Calculated properties

With r²SCAN+U, we obtain for MoMn<sub>2</sub>CoO<sub>6</sub> (R3, rhombohedral) an E<sub>f</sub> of -1.84 eV/atom.

With r2SCAN, we obtain for Rh<sub>4</sub>Zr<sub>3</sub>Ge<sub>4</sub> (Immm, orthorhombic) an E<sub>f</sub> of -0.90 eV/atom.

Calculations on Ni<sub>4</sub>MgLi<sub>2</sub>O<sub>8</sub> (C2/m, monoclinic) with r2SCAN yield a theoretical density of 5.05 g/cm^3, an atomization energy per atom of 4.61 eV/atom and a total DOS at the Fermi energy of 0.086 per eV per atom.

Calculations on lead palladium oxide (Imma, orthorhombic) with PBE yield a shear elastic modulus of 21 GPa and a Young's modulus E of 59 GPa.

With PBE0, we obtain for monoclinic sodium manganese dioxide an E<sub>f</sub> of -1.92 eV/atom.

Calculations on alpha-MnS (Fm-3m) with PBE yield a theoretical density of 4.05 g/cm^3 and an atomization energy per atom of 3.90 eV/atom. When it is measured, the density is 3.99 g/cm³ (α, pycnometry) and the cohesive energy is 182.6 kcal/mol (NaCl type).

With HSE06, we obtain for Ca<sub>5</sub>Sb<sub>2</sub>Te<sub>3</sub>Cl<sub>10</sub> (P-3m1, trigonal) a calculated band-gap energy of 1.13 eV.

With r²SCAN+rVV10, we obtain for LaNaSb<sub>2</sub> (P6<sub>3</sub>/mmc, hexagonal) a magnetization M of 0.00 μ_B/atom.

Calculations on Os<sub>5</sub>W<sub>3</sub>Ti<sub>4</sub>Si<sub>6</sub> (C2, monoclinic) with PBE yield an average volume per atom of 14.5 A^3/atom.

Calculations on Ru<sub>3</sub>LaB<sub>2</sub> (P6/mmm, hexagonal) with PBE yield a magnetization M of 0.00 μ_B/atom.

Calculations on AlInLi<sub>2</sub>S<sub>4</sub> (I-4, tetragonal) with r²SCAN+rVV10 yield a calculated band-gap energy of 3.46 eV.

Calculations on NaSiBO<sub>4</sub> (Pna2<sub>1</sub>, orthorhombic) (NSP calculation) with r2SCAN yield a calculated band-gap energy of 6.10 eV.

Calculations on NaOH·3H2O (Pc) with r²SCAN+rVV10 yield a magnetization M of 0.00 μ_B/atom.

Calculations on IrCoSr (Imma, orthorhombic) (NSP calculation) with r2SCAN yield a theoretical density of 10.65 g/cm^3, an atomization energy per atom of 4.41 eV/atom and a total DOS at the Fermi energy of 1.513 per eV per atom.

With DD-r²SCANH with spin-orbit coupling, we obtain for HgLi<sub>2</sub>GeSe<sub>4</sub> (Pc, monoclinic) a calculated band-gap energy of 2.72 eV. Experimentally, HgLi2GeSe4 (orthorhombic, Pmn21) has a band gap of 2.27 eV.

With r²SCAN's bands with HSE06's correction to the gap (with spin-orbit coupling), we obtain for Cu<sub>3</sub>K<sub>3</sub>Sb<sub>2</sub> (R-3m, rhombohedral) (temperature: 300, doping: 20) a calculated signed energy gap E<sub>g</sub> including SOC (negative for overlapping bands) of 1.81 eV.

Calculations on BaSc2F8 (Fm-3m) (temperature: 300) with PET-OMAD, anharmonic (SCPH), at 300 K, on a structure that the potential relaxed and DFT didn't yield a MLIP-based SCPH volume V at T = 300 K of 26.38 A^3/atom.

Calculations on YLuO<sub>3</sub> (Cm, monoclinic) (compare: mixture) with PBE against the same mixture yield an energy above the competing phase assemblage with the Perdew-Burke-Ernzerhof functional of 46 meV/atom.

Calculations on ordered AuIn<sub>0.5</sub>Ga<sub>0.5</sub> (P6<sub>3</sub>/mmc, hexagonal) with r2SCAN yield an E<sub>f</sub> of -0.17 eV/atom.

Calculations on ZrCu<sub>3</sub>LiS<sub>4</sub> (P-43m, cubic) with HSE06 yield an average volume per atom of 19.9 A^3/atom.

With vdW-DF3-opt2, we obtain for IrAuS<sub>2</sub> (R-3m, rhombohedral) a magnetization M of 0.00 μ_B/atom.

Calculations on CoCuCs<sub>3</sub>O<sub>5</sub> (C2/m, monoclinic) with PBEsol yield an E<sub>f</sub> of -1.16 eV/atom.

Calculations on CNCl<sub>3</sub> (Pnma, orthorhombic) with r²SCAN+rVV10 yield an E<sub>f</sub> of 0.02 eV/atom.

Calculations on wurtzite manganese(II) oxide (P6<sub>3</sub>mc, hexagonal) (element: Mn) with PBEsol+U+V yield an average linear-response Hubbard U of 6.37 eV, an average metal–ligand intersite Hubbard V from linear response of 0.96 eV and a d-projected weight at the valence-band maximum (VBM) within PBEsol+U+V of 34 %.

Calculations on Na<sub>2</sub>Sr(OH)<sub>2</sub>S·6H<sub>2</sub>O (Cm, monoclinic) with r²SCAN+rVV10 yield a theoretical density of 2.08 g/cm^3, a decomposition energy (negative if stable) of 68 meV/atom and an atomization energy per atom of 3.65 eV/atom.

With r2SCAN, we obtain for MnCa<sub>2</sub>SbO<sub>6</sub> (P2<sub>1</sub>/m, monoclinic) a magnetization M of 0.00 μ_B/atom.

With r²SCAN+rVV10, we obtain for Fe<sub>4</sub>BaS<sub>5</sub> (Imma, orthorhombic) an E<sub>f</sub> of -0.91 eV/atom.

With PBE, we obtain for Hg2OI (C2/c) an E<sub>f</sub> of -0.29 eV/atom.

Calculations on 1T-vanadium(II) chloride with r²SCAN+U+rVV10, by a search for non-collinear orders yield a net magnetic moment (non-collinear calculation) of 0.00 μB per formula unit.

Calculations on KCo2As2 (I4/mmm) with r2SCAN yield a magnetization M of 0.00 μ_B/atom.

Calculations on TlNaS (R-3m, rhombohedral) with r²SCAN+rVV10 yield a magnetization M of 0.00 μ_B/atom.

With HSE06, we obtain for TaSrAsO<sub>6</sub> (P-6c2, hexagonal) a calculated minimum vertical gap between the valence and conduction bands of 4.44 eV.